Calculations on BaSiO3 (space group Amm2) (+1% biaxial strain in the (001) plane) with PBE0@PBE yield a computed band gap of 5.48 eV.